Simulation summary

Within r2SCAN molecular dynamics, the recoil ejection of AlBr from the surface of initially bare Al(110), then modified (added Br: 4.4 per nm²) (kick along the outward normal to the group AlBr as a whole with ligands that it shared with its neighbours, which has 7 Al-Al and 1 Br-Al bonds to the surface and whose Al lies 2.40 Å below the highest atom, 0.90 nm² cell at 0 K, one trajectory after a recoil of 2.917 eV) is found to have a magnetic moment within the AlBr's atomic spheres (at 23.44 fs) of 0.00 μB, a magnetic moment within the AlBr's atomic spheres (at 50.71 fs) of 0.00 μB, a magnetic moment within the AlBr's atomic spheres (at 77.98 fs) of 0.00 μB, a magnetic moment within the AlBr's atomic spheres (at 116.94 fs) of 0.00 μB, a magnetic moment within the AlBr's atomic spheres (at 159.8 fs) of 0.00 μB and a magnetic moment within the AlBr's atomic spheres (at 210.44 fs) of 0.00 μB.
Within r2SCAN, Ta diffusion along the Σ5 (310)[001] symmetric tilt grain boundary in fcc Rh (remark: this method missed its lab check) is found to have an energy of the substitutional Ta above the most stable state of Ta there of 0.00 eV, an energy of the pair of substitutional Ta and a vacancy on Rh sites above the most stable state of Ta there of 1.37 eV and an energy of the Ta interstitial or interstitialcy above the most stable state of Ta there of 1.09 eV.